{"compound": "Nb8Ni2PdSb4", "space_group": "I-42m", "method": "r²SCAN", "shortest Ni–Ni distance [angstrom]": 2.45, "d_NN(Nb–Ni) [angstrom]": 2.61, "d_NN(Pd–Sb) [angstrom]": 2.63}
{"compound": "MgPd2Sn2", "space_group": "Pmmn", "method": "r²SCAN", "d_NN(Pd–Sn) [angstrom]": 2.74, "d_NN(Mg–Pd) [angstrom]": 2.76}
{"compound": "Ba2CuIn7", "space_group": "P-4m2", "method": "r²SCAN", "d_NN(Cu–In) [angstrom]": 2.83, "shortest In–In distance [angstrom]": 2.83, "d_NN(Ba–In) [angstrom]": 3.73}
{"compound": "MnMoO4", "space_group": "Cmcm", "method": "r2SCAN+U", "d_NN(Mo–O) [angstrom]": 1.74, "d_NN(Mn–O) [angstrom]": 2.11}
{"compound": "Ti3NiRhIrGa3", "space_group": "P-6", "method": "r²SCAN", "d_NN(Ni–Ga) [angstrom]": 2.43, "d_NN(Rh–Ga) [angstrom]": 2.60, "d_NN(Ir–Ga) [angstrom]": 2.63, "d_NN(Ti–Ir) [angstrom]": 2.66}
{"compound": "RbIrO4", "space_group": "C2/c", "method": "r²SCAN", "d_NN(Ir–O) [angstrom]": 1.75, "d_NN(Rb–O) [angstrom]": 2.90}
{"compound": "NbNi2B2", "space_group": "I4/mmm", "method": "r²SCAN", "shortest B–B distance [angstrom]": 1.77, "d_NN(Ni–B) [angstrom]": 2.11, "d_NN(Nb–B) [angstrom]": 2.51}
{"compound": "CaCuGeO4·H2O", "space_group": "P21/c", "method": "r2SCAN+U", "d_NN(O–H) [angstrom]": 0.99, "d_NN(Ge–O) [angstrom]": 1.74, "d_NN(Cu–O) [angstrom]": 1.92, "d_NN(Ca–O) [angstrom]": 2.31}
{"compound": "NbV2Pt", "space_group": "Ama2", "method": "r²SCAN", "d_NN(Nb–V) [angstrom]": 2.47, "shortest V–V distance [angstrom]": 2.47, "d_NN(V–Pt) [angstrom]": 2.71}
{"compound": "TlBaYBr6", "space_group": "P-31c", "method": "r2SCAN+rVV10", "d_NN(Y–Br) [angstrom]": 2.80, "d_NN(Ba–Br) [angstrom]": 3.21, "d_NN(Tl–Br) [angstrom]": 3.29}
{"compound": "Sc4PTe2Se", "space_group": "P2/m", "method": "r²SCAN", "d_NN(Sc–P) [angstrom]": 2.58, "d_NN(Sc–Se) [angstrom]": 2.72, "d_NN(Sc–Te) [angstrom]": 2.93}
{"compound": "NiRh14Zn", "space_group": "Amm2", "method": "r²SCAN", "d_NN(Ni–Rh) [angstrom]": 2.64, "shortest Rh–Rh distance [angstrom]": 2.65, "d_NN(Rh–Zn) [angstrom]": 2.66}
{"compound": "Cs2TaI4Br2", "space_group": "C2/m", "method": "r2SCAN+rVV10", "d_NN(Ta–Br) [angstrom]": 2.52, "d_NN(Ta–I) [angstrom]": 2.83, "d_NN(Cs–Br) [angstrom]": 3.88}
{"compound": "BaRh3Sn2", "space_group": "P6/mmm", "method": "r²SCAN", "d_NN(Rh–Sn) [angstrom]": 2.65, "d_NN(Ba–Sn) [angstrom]": 3.49}
{"compound": "SrPd4Si2", "space_group": "P42/mnm", "method": "r²SCAN", "d_NN(Pd–Si) [angstrom]": 2.47, "d_NN(Sr–Si) [angstrom]": 3.05}
{"compound": "La2AgAuGe2", "space_group": "P-6m2", "method": "r²SCAN", "d_NN(Ag–Ge) [angstrom]": 2.61, "d_NN(Au–Ge) [angstrom]": 2.61, "d_NN(La–Au) [angstrom]": 3.31}
{"compound": "Rb2HgTe", "space_group": "Fm-3m", "method": "r2SCAN+rVV10", "d_NN(Rb–Hg) [angstrom]": 3.68, "d_NN(Rb–Te) [angstrom]": 3.68}
{"compound": "Na2Tl3PuO6", "space_group": "C2/m", "method": "r2SCAN+U", "d_NN(Pu–O) [angstrom]": 1.96, "d_NN(Na–O) [angstrom]": 2.38, "d_NN(Tl–O) [angstrom]": 2.58}
{"compound": "Na2LiHgCl5", "space_group": "Cmc21", "method": "r2SCAN+rVV10", "d_NN(Li–Cl) [angstrom]": 2.29, "d_NN(Hg–Cl) [angstrom]": 2.57, "d_NN(Na–Cl) [angstrom]": 2.80}
{"compound": "Y6RuSb2", "space_group": "P-62m", "method": "r2SCAN+rVV10", "d_NN(Y–Ru) [angstrom]": 2.85, "d_NN(Y–Sb) [angstrom]": 3.21}
{"compound": "K2LiSbO4", "space_group": "I-4", "method": "r²SCAN", "d_NN(Sb–O) [angstrom]": 1.89, "d_NN(Li–O) [angstrom]": 1.99, "d_NN(K–O) [angstrom]": 2.64}
{"compound": "PrPdPb", "space_group": "P-62m", "method": "r²SCAN", "d_NN(Pd–Pb) [angstrom]": 2.89, "d_NN(Pr–Pd) [angstrom]": 3.15}
{"compound": "La4AuAl12", "space_group": "Im-3m", "method": "r²SCAN", "d_NN(Au–Al) [angstrom]": 2.73, "shortest Al–Al distance [angstrom]": 2.85, "d_NN(La–Al) [angstrom]": 3.17}
{"compound": "Pr2MoC2", "space_group": "P42/mnm", "method": "r²SCAN", "d_NN(Mo–C) [angstrom]": 2.07, "d_NN(Pr–C) [angstrom]": 2.51}
{"compound": "Pd2PtZn5", "space_group": "I4/mmm", "method": "r²SCAN", "d_NN(Pd–Zn) [angstrom]": 2.63, "d_NN(Pt–Zn) [angstrom]": 2.70, "shortest Zn–Zn distance [angstrom]": 2.70}
{"compound": "Li3RhNp2Se6", "space_group": "C2/m", "method": "r²SCAN", "d_NN(Rh–Se) [angstrom]": 2.57, "d_NN(Li–Se) [angstrom]": 2.62, "d_NN(Np–Se) [angstrom]": 2.88}
{"compound": "LaRh2GaSi", "space_group": "P4/nmm", "method": "r²SCAN", "d_NN(Rh–Si) [angstrom]": 2.43, "d_NN(Rh–Ga) [angstrom]": 2.57, "d_NN(La–Rh) [angstrom]": 3.15}
{"compound": "CsRb2Au3P2", "space_group": "R-3m", "method": "r2SCAN+rVV10", "d_NN(Au–P) [angstrom]": 2.40, "d_NN(Rb–P) [angstrom]": 3.39, "d_NN(Cs–Au) [angstrom]": 3.82}
{"compound": "Sb8S3", "space_group": "R-3m", "method": "r2SCAN+rVV10", "d_NN(Sb–S) [angstrom]": 2.73, "shortest Sb–Sb distance [angstrom]": 2.87}
{"compound": "MgMn2O4", "space_group": "I41/a", "method": "r2SCAN+U", "d_NN(Mn–O) [angstrom]": 1.92, "d_NN(Mg–O) [angstrom]": 1.99}
{"compound": "ScTiRh2", "space_group": "P4/mmm", "method": "r²SCAN", "d_NN(Sc–Rh) [angstrom]": 2.73, "d_NN(Ti–Rh) [angstrom]": 2.73}
{"compound": "MnNi9Ge2", "space_group": "P4/mmm", "method": "r²SCAN", "d_NN(Ni–Ge) [angstrom]": 2.48, "shortest Ni–Ni distance [angstrom]": 2.49, "d_NN(Mn–Ni) [angstrom]": 2.51}